Calculated properties

crystal	space group	method	electronic density of states near the Fermi level (within about 0.4 eV) [states/eV per atom]
CaMg2	P63/mmc	revTPSS	0.664